DFT-PBEsol predicts that ScZn12 (space group I4/mmm) (r2SCAN structure) has a ballistic conductance per area (across the (001) plane) of 0.599 ×10¹⁵ S/m², a ballistic conductance per area (across the (100) plane) of 0.400 ×10¹⁵ S/m², a ballistic conductance per area (across the (110) plane) of 0.418 ×10¹⁵ S/m², a ballistic conductance per area (across the (101) plane) of 0.557 ×10¹⁵ S/m² and a ballistic conductance per area (across the (111) plane) of 0.531 ×10¹⁵ S/m².

HSE06 on r2SCAN geometries predicts that an O atom (bonded to 3 Ga; 3.73 Å from the defect) at interstitial H (charge -1; as a hydroxyl; nearest metals Ga at 2.4 Å, Ga at 2.5 Å, In at 2.7 Å, In at 2.7 Å and Ga at 2.7 Å) in a-InGaO (In:Ga = 1:1) (remark: such values missed their lab check; a learned potential made the glass; metals trap two of the electrons, and in HSE06 such forms are almost never as stable as charge +1; includes a lasting rearrangement of the glass) has a quadrupole coupling C_Q of ¹⁷O of 5.64 MHz.

PBE0-D3(BJ)//ωB97X-D3(BJ) gives the gas-phase dissociative ionization e⁻ + SnH3(SiMe3) → SnH2(SiMe3)⁺ + H + 2 e⁻ (remark: not checked against measurements) a thermochemical threshold energy at 0 K of 9.62 eV.

CCSD(T)//ωB97X-D3(BJ) gives dissociative electron attachment to gas-phase COS yielding O⁻ and CS (remark: not checked against measurements) a thermochemical threshold energy at 0 K of 5.42 eV.

hybrid DFT (HSE06) gives H_i near the Al2O3/Al0.25Ga0.75N(0001) interface (2.4 Å into the amorphous Al2O3 from interface 1, the Ga face, (0001), of Al0.25Ga0.75N against Al2O3, bonded to 1 O at charge +1, bonded to 3 Al at charge -1, Fermi level at the VBM of Al0.25Ga0.75N, against H2 molecules) (remark: one site in one model; not checked against measurements) a formation energy (charge 0) of 2.39 eV and a formation energy (charge -1) of 3.76 eV.

PBE0-D3(BJ)//ωB97X-D3(BJ) predicts that electron-impact ion-pair formation from gas-phase ZrCl2I giving ZrCl2⁺ and I⁻ (remark: not checked against measurements) has a thermochemical threshold energy at 0 K of 8.03 eV.

HSE06 on r2SCAN+rVV10 geometries predicts that Y-doped monoclinic Hf0.5Zr0.5O2 (P21/c) with Y on 6.25% of cation sites and charge-compensating vacancies on 1.56% of O sites (epitaxially strained to the (001) plane of the polar phase at +2% biaxial strain, in its own lowest-energy orientation, single Hf15Zr15Y2O63 SQS) (remark: not checked against measurements) has an energy relative to the polar Pca21 film of -88.4 meV per formula unit.

binary-encounter-Bethe (BEB) theory on Hartree-Fock orbitals with an ωB97M-V threshold gives gaseous Ni(dmamp) (name: (1-dimethylamino-2-methyl-2-propoxo)nickel) (remark: not checked against measurements; Hartree-Fock's electronic state may differ from DFT's) a total electron-impact ionization cross section at 50 eV of 18.8 Å², a total electron-impact ionization cross section at 70 eV of 20.5 Å², a total electron-impact ionization cross section at 100 eV of 20.5 Å², a total electron-impact ionization cross section at 200 eV of 17.1 Å², a total electron-impact ionization cross section at 500 eV of 10.6 Å² and a total electron-impact ionization cross section at 1000 eV of 6.58 Å².

r2SCAN-D4/SMD//B3LYP-D4 gives the wet-etch step in which H3PO4 in water breaks the Si-O bond of the SiO2 cluster model SiF3-OSi(OH)2F (3 additional explicit H₂O, etchant at 1 mol L⁻¹, associative reaction path) (remark: this method missed its lab check) a Gibbs energy of the fourth transition state relative to the separated reactants (Si-O breaks and H transfer, 25 °C) of 28.7 kJ/mol and a Gibbs energy of the product complex relative to the separated reactants (25 °C) of 17.4 kJ/mol.

harmonic transition-state theory on r2SCAN+rVV10//rev-vdW-DF2 predicts that the reaction MoOCl2* → MoCl2* + O* on Si-terminated tetragonal MoSi2(112) (remark: the same calculation in rev-vdW-DF2 missed its lab check on barriers) has a log10 of the forward rate constant in s⁻¹ (200 °C) of 9.1, a log10 of the forward rate constant in s⁻¹ (300 °C) of 9.7, a log10 of the forward rate constant in s⁻¹ (400 °C) of 10.1 and a log10 of the backward rate constant in s⁻¹ (300 °C, per site at unit coverages) of 4.6.

DFT (r2SCAN) predicts that substitutional N at the O site in a-InGaZnO with In:Ga:Zn = 2:1:3 (on a fourfold-coordinated O site with In neighbors at 2.19, 2.22, 2.23 and 2.25 Å in the defect-free host) (remark: a learned potential made the glass; not checked against measurements, and a related check on crystals missed; the RPA puts such levels lower in energy; one site in one model) has a transition level below conduction band (+1/-1) of 0.56 eV.

PBEsol ΔSCF on r2SCAN+rVV10 geometries predicts that an O atom (in C3H9AlNO; bonded to C and Al; accepting 2 H bonds from N) of the adsorbed product of the step N-AlMe(OiPr)* + NH3 → N-Al(NH2)(OiPr)* + CH4 (earlier: AlMe2(OiPr) monomer binds at N-H and loses Me as CH4) on AlN (10-10) face with all top aluminum sites singly occupied by NH2 and all top nitrogen sites singly occupied by hydrogen (areal coverage of 1.08 per square nanometer) (remark: not checked against measurements; the product may have lower forms) has a core-level O 1s binding-energy shift (relative to O bonded to C and Al in gaseous AlMe2(OiPr)) of -1.49 eV.